Calculated properties

1. reaction Ru(C6H6)(chd)(g) + 12 O2(g) → Ru(s) + 12 CO2(g) + 7 H2(g), chd: 1,3-cyclohexadiene: ωB97M-V with measured sublimation enthalpies (remark: this method missed its lab check) ΔH(298 K) of reaction -50.71 eV
2. antiparallel-stacked ZrSe2 bilayer (interlayer sliding, AbC AcB → AbC BaC), at 8 GPa vertical pressure, sites listed from the bottom up, capitals for anions: rev-vdW-DF2 (remark: not checked against measurements) a (fixed at the monolayer value) 3.768 Å, change in electrostatic potential difference across the slab (vacuum above minus vacuum below) -163.6 mV, reversible 2D polarisation P⊥ (half the absolute change in perpendicular dipole moment per unit area) 0.724 pC/m, 2D stiffness coefficient C11 of a single layer 67.3 N/m, 2D stiffness coefficient C12 of a single layer 12.7 N/m
3. amorphous InGaZnO_x (In/Ga/Zn molar ratio 1/3/6), Zn atom (bonded to 4 O; 2.54 Å from the defect) at an O vacancy (charge +2; the missing O was bonded to 4 Zn; nearest metals Zn at 2.2 Å, Zn at 2.3 Å, Zn at 2.5 Å, Zn at 2.6 Å and Zn at 2.7 Å): HSE06 on r²SCAN geometries (remark: such values missed their lab check; a learned potential made the glass) ⁶⁷Zn quadrupole coupling C_Q (eQV_zz/h) 32.1 MHz
4. monoclinic HfO2, C–Mg complex (CO–MgHf), net charge +2, at the O lattice position having 3 Hf atoms 2.04 to 2.14 Å away: DFT-r2SCAN (remark: such values missed their lab check) initial-state O 1s BE shift vs. pristine bulk (one atom, 3.2 Å from defect center) 0.37 eV, initial-state O 1s BE shift vs. pristine bulk (one atom, 3.3 Å from defect center) 0.03 eV, initial-state O 1s core-level binding energy shift relative to pristine bulk for an atom 3.5 Å from the defect center (3rd highest value among 3 inequivalent site types at that distance) 0.34 eV, O 1s BE shift vs. defect-free bulk in the initial-state approximation (single atom 3.5 Å from the defect centre, 2nd highest in value of 3 environments at this distance) 0.43 eV, O 1s binding energy shift from the defect-free crystal in the initial-state approximation, for one atom 3.5 Å from the defect centre (highest value of 3 site types at this distance) 0.54 eV, initial-state O 1s BE shift vs. pristine bulk (one atom, 4.0 Å from defect center) 0.70 eV
5. beta-Si3N4, Fe substituting for Si (FeSi), charge state -1, 5 unpaired electrons: DFT-r2SCAN minimum principal value of the onsite force-constant tensor Φii of the iron atom 20.6 eV/Å², on-site force constant of Fe along the intermediate principal axis 23.1 eV/Å², on-site spring constant k_max of iron in the direction of greatest stiffness 27.4 eV/Å²
6. N2 adsorbed on Ir(111) with an F precoverage of 13.6 nm⁻², cell cross-section 1.03 nm^2: rev-vdW-DF2 (remark: this method missed its lab check on clean surfaces) adsorption energy E_ads (negative = bound) -1.02 eV, change in adsorption energy relative to the clean surface (positive = weaker binding) -0.39 eV
7. alpha-quartz GeO2 (P3121), interstitial H, charge 0, spin 1/2, about C1 symmetry, nucleus: O with 2 Ge at 1.73 to 1.79 Å, 1.79 Å from the atom with the most spin: PBEsol on HSE06 geometries (remark: this charge is never the stable one) isotropic part of the ¹⁷O hyperfine tensor -117 MHz, anisotropic ¹⁷O hyperfine coupling constant b (A∥ = a + 2b) -5.84 MHz, ¹⁷O CQ -8.03 MHz, Voronoi atomic spin population ρ 0.051 electrons
8. TiSi2 (Fddd), (100) surface, C54 structure, axes b < a < c, 16.5 Å slab, relaxed in the 1×1 cell, cut between atomic planes 0.62 Å apart, with Si outermost on both sides: DFT-r2SCAN (remark: r2SCAN probably overstates the clean faces' magnetism) work function 4.4 eV [expt.: TiSi2 (Fddd): work function = 3.95 eV]
9. ferroelectric o-phase (Pca21) HfO2 (001) layer between two grounded Al (111) contacts, thickness 8 cation planes, fcc-Al strained in plane to the ferroelectric, atomically sharp interfaces, monodomain, polarization with respect to the cubic fluorite phase: LDA on r²SCAN+rVV10 geometries (remark: not checked against measurements; the electrode is strained by up to 7.3%) out-of-plane electric field E_film (negative if opposed to the polarization P) 0.4 MV/cm
10. F_i in amorphous InGaZnO4 generated with a cooling rate of 270 K/ps, site of a twofold-coordinated fluoride anion at charge -1, F–In distances of 2.12 and 2.21 Å, Fermi energy at the conduction band edge, with respect to ½F2: HSE06 (relaxed in HSE06) (remark: a learned potential made the glass; not checked against measurements; one site in one model) charged-state formation energy (q = -1) -3.36 eV
11. bare tungsten(110), reaction HfCp(NMe2)3 → C11H22HfN3* + H* (by C-H scission; HfCp(NMe2)3 = (cyclopentadienyl)tris(dimethylamido)hafnium) at a full inhibitor layer of thiophene (bound by thiophene → C4H4S*; 2.7 per nm²), simulation cell cross-section 1.48 nm²: r²SCAN+rVV10 (remark: not checked against measurements) transition-state energy relative to the separated reactants 0.17 eV, activation energy from the adsorbed state 1.21 eV, transition-state destabilization by the inhibitor (positive if raised), inhibited minus uninhibited surface at their respective best sites 3.39 eV
12. AlN(0001) with a mixed termination of 75% Al–NH2 and 25% Al–NH3, after Br replaces 3.0 × 10¹⁴ NH2 per cm², 1.00 nm^2 surface supercell: HSE06//r²SCAN+rVV10 (remark: a rebuilt layer, which a real surface needn't reach; the polar slab has an unscreened field) highest occupied energy level in the top half of the slab with respect to vacuum -7.06 eV
13. gas-phase reaction InBr3(CO) → InBr3 + CO: CCSD(T)//PBE0-D3(BJ) DH_298 (bond dissociation enthalpy) 26.8 kJ mol⁻¹
14. beta-SiC, Na substituting for Si (NaSi), neutral defect with 3 unpaired electrons: DFT-r2SCAN Na displacement from the ideal lattice site 0.02 Å
15. gas-phase dissociative ionization e⁻ + BMe2(NH2) → BMe2⁺ + NH2 + 2 e⁻: PBE0-D3(BJ)//ωB97X-D3(BJ) (remark: not checked against measurements) thermodynamic threshold energy at 0 K 11.74 eV
16. α-quartz SiO2, Hf–H complex (Hf_Si–H_i), charge 0, spin 1/2, about C1 symmetry, nucleus: O with 1 Si at 1.60 Å and 1 Hf at 1.92 Å, 2.3 Å from the atom with the most spin: PBEsol on HSE06 geometries (remark: this charge is never the stable one) isotropic part of the ¹⁷O hyperfine tensor -40.2 MHz, anisotropic ¹⁷O hyperfine coupling constant b (A∥ = a + 2b) -7.08 MHz, ¹⁷O CQ -2.67 MHz, Voronoi atomic spin population ρ 0.045 electrons
17. gaseous WCl5(NH2)⁺, doublet, cation of: amidopentachlorotungsten: ωB97X-D3(BJ) minimum W–Cl distance between central atom and ligand 2.184 Å, longest center-to-ligand W–Cl distance 2.252 Å, W-N internuclear distance 2.224 Å, smallest ∠(Cl–W–Cl) 89 °, largest Cl–W–Cl bond angle 165 °, min ∠Cl-W-N 80 °
18. non-crystalline In-Ga oxide of metal composition In:Ga = 1:1, O vacancy holding two H (charge +2): DFT-r2SCAN (remark: not checked against measurements; a learned potential made the glass; without the cell's charged background, about 0.2 eV higher per unit of positive charge; with the core hole its sign may differ; some sites aren't minima in HSE06) initial-state ΔEB(O 1s) (mean for non-hydroxyl O within 4 Å of the defect, referenced to the same atoms in the defect-free cell, averaged over 4 sites) 0.20 eV, initial-state chemical shift of the O 1s binding energy (average for O up to 4 Å from the defect, OH groups excluded, relative to their own defect-free values, lower end of the range over 4 sites) 0.13 eV, maximum over 4 defect sites of the mean initial-state O 1s core-level binding-energy shift of non-hydroxyl O atoms within 4 Å of the defect, relative to the same atoms without the defect 0.29 eV
19. Fe (Im-3m), cleavage along a (110) plane doped with Ge at Fe sites, Ge coverage 4.55 atoms nm⁻² or 1 per 4 primitive 1×1 cells, no net cell charge, cleavage through a 1.97 Å interlayer gap, Ge on the relaxed free surface after separation: DFT-PBEsol partial charge on germanium from Bader analysis -0.22 e, closest Ge-Fe contact 2.427 Å, Ge height above the topmost host atom 0.25 Å, atomic magnetic moment of germanium 0.12 μB
20. NiAl (Pm-3m), slip by [001] on (110), under 2% tensile biaxial strain in the plane: DFT-r2SCAN magnitude of the slip vector 2.921 Å
21. Heusler Pd2ScAl (Fm-3m), J ∥ [10-1] on (111), single crystal, Fuchs-Sondheimer-type diffuse surfaces with p = 0: r²SCAN + a Boltzmann size-effect model (remark: not checked against measurements; its bulk resistivity comes from a calculation that missed its lab check; the lattice has imaginary phonons at 295 K in one or more functionals) electrical resistivity as a 5 nm thin film at 295 K 35.7 μΩ·cm, electrical resistivity as a 10 nm thin film at 295 K 27.8 μΩ·cm, electrical resistivity as a 20 nm thin film at 295 K 24.1 μΩ·cm
22. isolated Al atom on suspended single-layer h-BN with a V_B defect whose 3 nearest-neighbour atoms are replaced by O: RPBE on r²SCAN+rVV10 geometries (remark: the same calculation in r2SCAN+rVV10 missed its lab check) −ΔE_ads at the most stable site, relative to the free atom 0.00 eV, energy at the top of the pass-through barrier, relative to the atom far from the sheet 1.34 eV, ΔE at the most stable site, relative to an adatom on the defect-free sheet -0.04 eV, transition-state energy of through-layer migration, adatom on the pristine layer as reference 1.30 eV
23. amorphous InGaZnO_x (In/Ga/Zn molar ratio 2/3/1), Ga atom (neighbours O at 1.81, 1.87 and 1.87 Å; H at 1.60 Å; nearest metal Zn at 3.04 Å; 1.6 Å from the defect) at an O vacancy holding two H (charge +2; as one H on metal and a hydroxyl; the missing O was bonded to 2 In, 1 Ga and 1 Zn; nearest metals Ga at 1.8 Å, In at 2.2 Å, Zn at 2.5 Å, In at 2.5 Å and In at 3.6 Å): HSE06 ΔSCF on r²SCAN geometries (remark: not checked against measurements; a learned potential made the glass; without the cell's charged background, about 0.2 eV higher per unit of positive charge) Ga 2p core-level binding energy shift relative to the Ga average in the defect-free film 0.17 eV
24. ordered Hf0.5Zr0.5O2 (Pc), Al substituting for Zr (AlZr), ordered alloy, lowest-energy configuration for each charge state: DD-r²SCAN (remark: not checked against measurements) trace of the relaxation volume tensor for q = -1, EF at the VBM -2.6 Å^3, defect relaxation volume in charge state -1 at EF = E_CBM -4.8 Å^3, gradient of formation energy against tensile biaxial strain, (001) plane, charge -1, p-type limit (EF at VBM) 55 meV/%, slope of defect formation energy vs. tensile strain, uniaxial stress along [100], charge -1, Fermi level at the valence band edge 4 meV/%
25. interstitial H in amorphous In-Ga-Zn oxide (In:Ga:Zn = 1:2:1), 171-atom sample no. 7, Fermi level at the conduction band minimum, against ½H2: DD-PBE0 (remark: a learned potential made the glass; the activation energy is too high, to judge by measurements) ΔEf(min) + ΔEm(long-range) for charge state +1 1.05 eV
26. a regular Si-Si bond with added F near the interface of Si4O5N2 on Si(001), 1.0 Å into the Si from interface 1: DFT-HSE06 (remark: one site in one model; not checked against measurements) passivation reaction energy referenced to molecular F2 (EF at Si mid-gap, negative = exothermic) -3.57 eV, reaction energy for passivation by HF with release of 1/2 H2 (EF at Si mid-gap, negative = exothermic) -0.66 eV
27. non-crystalline In-Zn oxide of metal composition In:Zn = 1:3, Zn atom (bonded to 4 O; 3.84 Å from the defect) at an O vacancy (charge 0; the missing O was bonded to 2 In and 2 Zn; nearest metals Zn at 1.6 Å, In at 2.0 Å, Zn at 2.2 Å, In at 2.6 Å and Zn at 2.7 Å): HSE06 on r²SCAN geometries (remark: such values missed their lab check; a learned potential made the glass; it may ionize in a larger cell) ⁶⁷Zn quadrupole coupling C_Q (eQV_zz/h) 15.4 MHz
28. H2O + SiCl(OSiH3)3 → SiH3(OH) + SiCl(OH)(OSiH3)2 (in water), undissociated solutes at 1 mol L⁻¹ in pure water, no explicit solvent molecules: ωB97M-V/SMD//B3LYP-D4 (remark: checked against only a few measurements) Gibbs free energy of reaction at 25 °C 7.6 kJ mol⁻¹, electronic energy difference ΔEel (products minus reactants) 18.1 kJ mol⁻¹
29. 5-layer stack of WS2 in AbA BcB CaC BcB CbC stacking, anion positions in capital letters, lowest atomic plane first: rev-vdW-DF2 (remark: not checked against measurements) computed band gap Eg 1.1 eV
30. gas-phase reaction MoOF4 + Si(NH2)(OSiH3)3 → Mo(NHSi(OSiH3)3)(OH)F4, second reactant: a molecular model of an amino group on oxide; surface modeled: silicon oxynitride: ωB97X-D3(BJ) Hirshfeld charge of the molybdenum atom in the product 1.06 e
31. SiH2N(CH3)2* → SiHN(CH3)2* + H* on the Si-terminated CoSi2(111) surface: harmonic transition-state theory on r²SCAN+rVV10//rev-vdW-DF2 (remark: the same calculation in rev-vdW-DF2 missed its lab check on barriers) base-10 logarithm of the forward reaction rate constant in s⁻¹ at 200 °C 7.8, base-10 logarithm of the forward reaction rate constant in s⁻¹ at 300 °C 8.7, base-10 logarithm of the forward reaction rate constant in s⁻¹ at 400 °C 9.4, log10 of the reverse rate constant in s⁻¹ at 300 °C, per site at unit coverages 7.6
32. gaseous Mo(C2H4)(CO)2, name: dicarbonyl(ethylene)molybdenum: binary-encounter-Bethe (BEB) theory on Hartree-Fock orbitals with an ωB97M-V threshold (remark: not checked against measurements; Hartree-Fock's electronic state may differ from DFT's) total electron ionization cross section at 8 eV 0.138 Å², total electron ionization cross section at 10 eV 1.07 Å², total electron ionization cross section at 12 eV 2.18 Å², total electron ionization cross section at 15 eV 3.81 Å², total electron ionization cross section at 20 eV 6.94 Å², total electron ionization cross section at 30 eV 11.9 Å²